Computed values

We ran r2SCAN on Ga3Na8RbP6 (Pnma, #62) and found that its formation energy per atom is -0.56 eV per atom.